Computed values

According to r²SCAN+rVV10, Ge3TeSe2 [P3m1] (at 600 K) has a lattice thermal conductivity within one 100 nm grain (a) of 1.2 W/(m K), a lattice thermal conductivity within one 100 nm grain (b) of 1.2 W/(m K) and a lattice thermal conductivity within one 100 nm grain (c) of 0.64 W/(m K).
At the r²SCAN+U level, GaAl2VO6 [R3, rhombohedral] (temp. 300 K) shows a lattice thermal conductivity within one 100 nm grain (a) of 7.2 W/(m K), a lattice thermal conductivity within one 100 nm grain (b) of 7.2 W/(m K) and a lattice thermal conductivity within one 100 nm grain (c) of 7.6 W/(m K).
At the DFT (r2SCAN) level, MgRuIrO6 [P-31c, trigonal] (temp. 300 K) (remark: metallic, and in good metals electrons carry most of the heat; the lattice part leaves out scattering by electrons, so may be too high) shows a lattice thermal conductivity within one 100 nm grain (a) of 9.2 W/(m K), a lattice thermal conductivity within one 100 nm grain (b) of 9.2 W/(m K) and a lattice thermal conductivity within one 100 nm grain (c) of 9.8 W/(m K).
According to r²SCAN+rVV10, Si2Se [Cmcm, orthorhombic] (temp. 300 K) has a lattice thermal conductivity within one 100 nm grain (a) of 18 W/(m K), a lattice thermal conductivity within one 100 nm grain (b) of 0.84 W/(m K) and a lattice thermal conductivity within one 100 nm grain (c) of 17 W/(m K).
At the DFT (r2SCAN) level, Cu2HgGeSeS3 [Cm, monoclinic] (temp. 300 K) shows a lattice thermal conductivity within one 100 nm grain (a) of 1.1 W/(m K), a lattice thermal conductivity within one 100 nm grain (b) of 1.1 W/(m K) and a lattice thermal conductivity within one 100 nm grain (c) of 0.85 W/(m K).
At the DFT (r2SCAN) level, Ca2(BO3)Cl [P21/c] (at 600 K) shows a lattice thermal conductivity within one 100 nm grain (a) of 1.9 W/(m K), a lattice thermal conductivity within one 100 nm grain (b) of 2.0 W/(m K) and a lattice thermal conductivity within one 100 nm grain (c) of 1.6 W/(m K).
At the r²SCAN+rVV10 level, Sc2Te3 [R-3] (at 600 K) shows a lattice thermal conductivity within one 100 nm grain (a) of 1.4 W/(m K), a lattice thermal conductivity within one 100 nm grain (b) of 1.4 W/(m K) and a lattice thermal conductivity within one 100 nm grain (c) of 1.1 W/(m K).
At the DFT (r2SCAN) level, Zn2GeSiAs4 [I-42m, tetragonal] (temp. 600 K) shows a lattice thermal conductivity within one 100 nm grain (a) of 5.7 W/(m K), a lattice thermal conductivity within one 100 nm grain (b) of 5.7 W/(m K) and a lattice thermal conductivity within one 100 nm grain (c) of 4.2 W/(m K).
According to DFT (r2SCAN), Ba3MgSb2O9 [P-3m1, trigonal] (temp. 300 K) has a lattice thermal conductivity within one 100 nm grain (a) of 3.9 W/(m K), a lattice thermal conductivity within one 100 nm grain (b) of 3.9 W/(m K) and a lattice thermal conductivity within one 100 nm grain (c) of 3.4 W/(m K).
At the DFT (r2SCAN) level, Li3Ga(BO3)2 [P-1, triclinic] (temp. 600 K) shows a lattice thermal conductivity within one 100 nm grain (a) of 3.1 W/(m K), a lattice thermal conductivity within one 100 nm grain (b) of 1.7 W/(m K) and a lattice thermal conductivity within one 100 nm grain (c) of 1.9 W/(m K).
According to r²SCAN+rVV10, Ba2AgP [R-3m, rhombohedral] (temp. 300 K) has a lattice thermal conductivity within one 100 nm grain (a) of 1.0 W/(m K), a lattice thermal conductivity within one 100 nm grain (b) of 1.0 W/(m K) and a lattice thermal conductivity within one 100 nm grain (c) of 0.78 W/(m K).
According to r²SCAN+rVV10, GaGeAsS [P3m1, trigonal] (temp. 600 K) has a lattice thermal conductivity within one 100 nm grain (a) of 8.5 W/(m K), a lattice thermal conductivity within one 100 nm grain (b) of 8.5 W/(m K) and a lattice thermal conductivity within one 100 nm grain (c) of 0.62 W/(m K).
According to r²SCAN+U, perovskite ErCrO3 (temp. 600 K) has a lattice thermal conductivity within one 100 nm grain (a) of 3.3 W/(m K), a lattice thermal conductivity within one 100 nm grain (b) of 3.0 W/(m K) and a lattice thermal conductivity within one 100 nm grain (c) of 3.0 W/(m K).
According to DFT (r2SCAN), CdP2 [I4_122, tetragonal] (temp. 300 K) has a lattice thermal conductivity within one 100 nm grain (a) of 2.1 W/(m K), a lattice thermal conductivity within one 100 nm grain (b) of 2.1 W/(m K) and a lattice thermal conductivity within one 100 nm grain (c) of 4.0 W/(m K).
According to DFT (r2SCAN), wülfingite (Zn(OH)2) (temp. 300 K) has a lattice thermal conductivity within one 100 nm grain (a) of 3.2 W/(m K), a lattice thermal conductivity within one 100 nm grain (b) of 3.7 W/(m K) and a lattice thermal conductivity within one 100 nm grain (c) of 3.6 W/(m K).
At the r²SCAN+U level, CoIn2TeO8 [Cmmm, orthorhombic] (temp. 600 K) shows a lattice thermal conductivity within one 100 nm grain (a) of 4.7 W/(m K), a lattice thermal conductivity within one 100 nm grain (b) of 3.4 W/(m K) and a lattice thermal conductivity within one 100 nm grain (c) of 4.3 W/(m K).